Crystal  Space group  System  Theory  Remark  Result
monoclinic In2Sb4Te9  Cm  isolated sheet, 2 layers thick  rev-vdW-DF2  doubtful: the gap is so narrow that the bands may be inverted  hole mass (harmonic mean over directions) 0.286 m_e
hexagonal NaSrBi  P-62m  -  TASK  -  hole mass (harmonic mean over directions) 0.338 m_e
tetragonal Cu2ZnI4  I-42m  -  MS-PBEl  -  hole mass (harmonic mean over directions) 0.733 m_e
monoclinic ordered BeHg0.5Zn1.5S3  C2  -  DFT-PBEsol  -  hole mass (harmonic mean over directions) 0.459 m_e; shear modulus (Hill average) 37.77 GPa; Young's modulus (Hill average) 97.96 GPa; Poisson's ratio (Hill average) 0.297; longitudinal speed of sound in a polycrystal 5.319 km/s
monoclinic Sc2Zr2O7  C2/m  -  DFT-PBEsol  doubtful  hole mass (harmonic mean over directions) 2.465 m_e
rhombohedral cadmium(II) bromide (CdBr2)  R-3m  isolated sheet, 1L  HSE12s  doubtful  hole mass (harmonic mean over directions) 1.006 m_e
trigonal InSiTe3  P-31m  isolated sheet, 3 layers thick  r2SCAN+D4  -  hole mass (harmonic mean over directions) 0.315 m_e
monoclinic K2Zn2ScInCl12  C2  -  WC  doubtful  hole mass (harmonic mean over directions) 5.424 m_e
monoclinic Ga2AlB2P5  Cm  -  MS1  -  hole mass (harmonic mean over directions) 0.321 m_e
tetragonal Sr4LiAg3Te4F4  I-42m  -  GAM  -  hole mass (harmonic mean over directions) 0.512 m_e
monoclinic HfZr2S2Se4  Cm  -  TM  -  hole mass (harmonic mean over directions) 0.305 m_e
orthorhombic perovskite yttrium indate  -  -  MS0  -  hole mass (harmonic mean over directions) 1.113 m_e
monoclinic Ba5SrS5O  Cm  -  DFT-PBEsol  -  hole mass (harmonic mean over directions) 0.599 m_e; energy of mixing from Ba5SrO6 and Ba5SrS6 in the C2/m structure 55.77 meV/atom
monoclinic Hf2SnS5Se  Cm  -  rVV10  -  hole mass (harmonic mean over directions) 0.551 m_e; shear modulus (Hill average) 20.70 GPa; Young's modulus (Hill average) 51.91 GPa; Poisson's ratio (Hill average) 0.254
rhombohedral LiAgPbMnCl6  R3  -  BEEF-vdW  -  hole mass (harmonic mean over directions) 1.309 m_e; largest spin moment on one atom 4.492 μB
monoclinic CsRbHOCl  Cm  -  N12  doubtful  hole mass (harmonic mean over directions) 2.502 m_e